Calculated properties

Task: estimate the r2SCAN on PBEsol geometries result for substitutional Sb (Al site) at the 1/2⟨110⟩ dislocation of edge character in aluminium (Al) [Fm-3m] (Burgers vector 1/2⟨110⟩, line along ⟨112⟩, glide plane (111), one defect per 9.8 Å of line) (remark: this method missed its lab check).
Answer: binding energy to the dislocation (positive if they attract) 0.64 eV

Q: What does r²SCAN give for hydrogen interstitial (H_i) in amorphous InGaZnO4 (charge -1, with H bonded to In at 1.79 Å, In at 1.79 Å, and 2.45 Å from the nearest O) (remark: a learned potential made the glass; this method's wavenumbers just missed their lab check)?
A: The highest harmonic wavenumber of H is 2026 cm-1 and the Bader charge of H is -0.43 e.

Task: estimate the HSE result for an O vacancy in an W(110)-electrode stack of amorphous Al2O3 holding 6.2 more O per nm² (9.5 Å from the electrode's outer plane at interface 2, in the amorphous Al2O3, at a site bonded to 3 Al, 8.8×10¹³ per cm²) (remark: one site in one model; not checked against measurements).
Answer: formation energy at the electrode's Fermi level (against O2 molecules) 5.84 eV, scavenging energy to move this site's O into the electrode (negative if favourable) (between the electrode's inner atoms) 6.60 eV and energy to move this site's O to the nearer interface (negative if favourable) 1.95 eV

Task: estimate the r²SCAN result for an In atom (bonded to 4 O; 3.94 Å from the defect) at an O vacancy holding one H (charge +1; as H on metal; the missing O was bonded to 4 In and 1 Zn; nearest metals Zn at 1.9 Å, In at 2.4 Å, In at 2.6 Å, In at 2.8 Å and In at 2.8 Å) in amorphous In-Zn oxide (In:Zn = 5:1) (remark: not checked against measurements; a learned potential made the glass; without the cell's charged background, about 0.2 eV higher per unit of positive charge; with the core hole its sign may differ).
Answer: initial-state In 1s binding-energy shift (relative to its element's mean in the defect-free film) 0.25 eV and initial-state In 1s binding-energy shift (relative to the same atom without the defect) 0.10 eV

Q: What does r²SCAN give for a V_O center in sinoite (disilicon dinitride oxide) (net spin 1 μB at charge -1 and 0 μB at charge -2) (remark: a lower electronic state was found; such values missed their lab check)?
A: The relaxation energy (charge -1, from the geometry of charge -2) is 1.59 eV, the Huang Rhys factor (charge -1, from the geometry of charge -2) is 33, the effective phonon energy (charge -1, along the -1/-2 configuration coordinate) is 43 meV, the relaxation energy (charge -2, from the geometry of charge -1) is 1.06 eV, the Huang Rhys factor (charge -2, from the geometry of charge -1) is 20 and the effective phonon energy (charge -2, along the -1/-2 configuration coordinate) is 44 meV.

Q: What does r²SCAN give for the P_Ge-F_i complex in germanium (Ge) (at the measured lattice, charge 0)?
A: The Bader charge of Ge (mean over 3 atoms 6.2 Å from the defect's centre) is -0.03 e.

Q: What does r2SCAN-D4//ωB97X-D3(BJ) give for the gas-phase ion-pair formation e⁻ + ZnEt2(OMe2) → ZnEt(OMe2)⁺ + C2H5⁻ + e⁻ (remark: not checked against measurements)?
A: The thermochemical threshold energy at 0 K is 8.28 eV.

Q: What does B2GP-PLYP-D3(BJ)//ωB97X-D3(BJ) give for the gas-phase dissociation W(tBu)F5 → W(tBu)F4 + F (remark: not checked against measurements)?
A: The bond dissociation energy at 0 K is 4.24 eV.

Task: estimate the DLPNO-CCSD(T)/CBS//B3LYP-D4 plus ωB97M-V/SMD solvation result for the aqueous HF + Ti(OH)3(OSi(OH)3) reaction that gives SiF(OH)3 + Ti(OH)4 (undissociated molecules at 1 mol/L in pure water, no explicit solvent) (remark: checked against only a few measurements; the continuum hydrates HF too weakly).
Answer: Gibbs energy of reaction at 25 °C -26.4 kJ/mol

Q: What does r2SCAN-D4//PBE0-D3(BJ) give for the gas-phase reaction W(OiPr)6 → W(OH)(OiPr)5 + propene (remark: not checked against measurements)?
A: The activation enthalpy at 298 K (one step) is 220.4 kJ/mol.

Q: What does B2GP-PLYP-D3(BJ)//ωB97X-D3(BJ) give for the gas-phase electron–POF2 collision process yielding the POF⁺ fragment ion, a neutral F atom and 2 free electrons (remark: not checked against measurements)?
A: The thermochemical threshold energy at 0 K is 15.14 eV.

Task: estimate the rev-vdW-DF2 result for substitutional As at the Ir site 0.8 Å below the Si-terminated IrSi(011) surface (axes b < a < c, As relaxes off the site) (remark: metastable, as the impurity lies lower away from the site).
Answer: height of As above the clean surface's top atoms 0.73 Å, displacement of As from the lattice site 1.71 Å, distance from As to the nearest Ir 2.45 Å, distance from As to the nearest Si 2.55 Å, Bader charge of As -0.04 e and largest displacement of a host atom 0.25 Å

Q: What does RPBE//rev-vdW-DF2 give for an adlayer of atomic P on Pt(111) (1.29 nm² cell) (remark: the surface itself rearranges)?
A: The mean formation energy per adsorbate (9.3 per nm², against PH3(g) and H2(g)) is -0.87 eV and the mean formation energy per adsorbate (11.7 per nm², against PH3(g) and H2(g)) is -0.63 eV.

Q: What does scalar-relativistic MP2 give for an isolated Be⁰–Sr⁰ atom pair (lowest electronic state found, relative to the separate atoms) (remark: not checked against measurements; less sure, as one determinant describes the pair poorly)?
A: The interaction energy (2 Å apart) is 3.388 eV, the interaction energy (2.6 Å apart) is 1.033 eV, the interaction energy (2.8 Å apart) is 0.678 eV and the interaction energy (3 Å apart) is 0.465 eV.

Q: What does PBEsol ΔSCF on r2SCAN+rVV10 geometries give for an N atom (in C8H25HfN4; bonded to H, 2 C and Hf; donating 2 H bonds to O) of reacted Hf(NMe2)4 (turned into C8H25HfN4 (with H from the slab, on O)) on (0001) face of SiC (4H polytype) bearing one OH per uppermost Si atom (coverage 1.02 per nm²) (remark: its lab check passed, but had no case like this; an idealized termination; other products may be lower)?
A: The core-level N 1s binding energy (from the vacuum level of the adsorbate-free surface, calibrated to one measured line) is 405.00 eV.

Q: What does r²SCAN give for Hf0.5Zr0.5O2 in the orthorhombic Pbcn structure with 3.12% Pb on the cation sublattice and 1.56% charge-compensating vacancies on the O sublattice (stress-free, one quasi-random Zr16Hf15PbO63 cell) (remark: not checked against measurements)?
A: The energy relative to the polar Pca21 phase is 54.5 meV per formula unit.

Q: What does rev-vdW-DF2 give for Ru(chd) adsorbed on Al-terminated RuAl(100) precovered with 9.3 Al per nm² (1.07 nm² cell, chd: 1,3-cyclohexadiene) (remark: this method missed its lab check on clean surfaces)?
A: The formation energy (against Ru(s), CH4(g) and H2(g)) is 4.06 eV and the change in adsorption energy from the clean surface (positive if weaker) is -1.36 eV.

Task: estimate the a collision-limit estimate on r2SCAN-D4//PBE0-D3(BJ) result for the gas-phase reaction AuMe(CNMe) → AuMe + CNMe (CNMe: methyl isocyanide) (remark: not checked against measurements).
Answer: log10 of an upper bound on the high-pressure rate constant in s⁻¹ (200 °C) -3.1, log10 of an upper bound on the high-pressure rate constant in s⁻¹ (300 °C) 0.5 and log10 of an upper bound on the high-pressure rate constant in s⁻¹ (400 °C) 3.0

Q: What does scalar-relativistic r2SCAN give for an isolated Tc⁰–Ru⁰ atom pair (lowest electronic state found, classical scattering by the repulsive part of the potential, Tc striking Ru at rest, by laboratory energy) (remark: not checked against measurements)?
A: The nuclear stopping cross section (at 197 eV) is 431 eV Å², the nuclear stopping cross section (at 591 eV) is 880 eV Å², the nuclear stopping cross section (at 1969 eV) is 1750 eV Å² and the nuclear stopping cross section (at 5906 eV) is 2820 eV Å².

Task: estimate the HSE result for an Au_i center in α-quartz silicon(IV) oxide (net spin 1 μB at charge 0 and 0 μB at charge -1, in a metastable form at charge -1) (remark: one charge is never the lowest (negative U); such barriers missed their lab check, and real ones can be far lower).
Answer: classical capture barrier from the configuration-coordinate curves (electron capture at charge 0) 0.44 eV and Marcus capture barrier (electron capture at charge 0) 0.51 eV

Task: estimate the HSE result for substitutional tungsten on the indium site with additional hydrogen in the vicinity of the amorphous Al2O3/bixbyite In2O3(001) interface (6.6 Å into the bixbyite In2O3 from interface 1) (remark: one site in one model; one charge is only metastable; the passivant doesn't stay bonded at the defect; this method missed its lab check).
Answer: transition level above valence band of bixbyite In2O3 (+3/+2) 3.30 eV, transition level above valence band of bixbyite In2O3 (+3/+1) 3.11 eV and transition level above valence band of bixbyite In2O3 (+2/+1) 2.91 eV

Q: What does r2SCAN + T-matrix and Boltzmann transport give for an Al_i center in gallium mononitride (GaN) (charge +3, no free-carrier scattering, 1e20 defects/cm³) (remark: this method missed its lab check on dopants that give free carriers; the defect's scattering is probably a little low)?
A: The mean phonon-defect scattering rate (1 THz) is 0.29 ns⁻¹, the mean phonon-defect scattering rate (1.5 THz) is 1.8 ns⁻¹, the mean phonon-defect scattering rate (2 THz) is 8.3 ns⁻¹, the mean phonon-defect scattering rate (3 THz) is 130 ns⁻¹, the mean phonon-defect scattering rate (4 THz) is 140 ns⁻¹ and the mean phonon-defect scattering rate (6 THz) is 140 ns⁻¹.

Q: What does optB88-vdW//r2SCAN+rVV10 give for the reaction HfI4 → HfI3* + I* at a full inhibitor layer of acetylacetone (enol) (bound by Hacac → C5H7O2* + ½ H2; 2.5 per nm²), less one molecule per cell, on clean ruthenium (0001) surface (1.57 nm² cell) (remark: not checked against measurements; from a constrained structure, not a true saddle; the inhibitors move aside, over an unknown barrier)?
A: The transition-state energy (relative to the separated reactants) is -3.30 eV and the shift of the transition-state energy by the inhibitor (inhibited less uninhibited surface, each at its best site) is 1.34 eV.

Task: estimate the r²SCAN result for vanadium aluminium carbide MAX phase [P63/mmc] (remark: not checked against measurements).
Answer: share of the projected density of states at the Fermi level (Al p orbitals) 4 %, share of the projected density of states at the Fermi level (Al d orbitals) 1 %, share of the projected density of states at the Fermi level (V s orbitals) 1 %, share of the projected density of states at the Fermi level (V p orbitals) 1 %, share of the projected density of states at the Fermi level (V d orbitals) 92 % and share of the projected density of states at the Fermi level (C p orbitals) 2 %